transition-state theory on optB88-vdW//r2SCAN+rVV10 run on amorphous TiO₂ with 4.1 OH/nm², reaction [C4H9S]* + Hf(NMe2)4 → NMe2* + [C4H9S]Hf(NMe2)3 (Hf(NMe2)4 = tetrakis(dimethylamido)hafnium) at a full inhibitor layer of butanethiol (bound by BuSH + OH* → C4H9S* + H2O; 2.7 per nm²), 1.46 nm² supercell, gas pressure 10 Pa (remark: not checked against measurements; no saddle was found; one patch of a glass that a learned potential made; the adsorbed product is only the whole precursor, with a bridging ligand; the products lie above the transition state; with estimated vibrations) finished: common logarithm of the net per-site reaction rate in s⁻¹ at 150 °C, competition from other reactions ignored = -3.8, common logarithm of the net per-site reaction rate in s⁻¹ at 250 °C, competition from other reactions ignored = 0.8, common logarithm of the net per-site reaction rate in s⁻¹ at 350 °C, competition from other reactions ignored = 1.4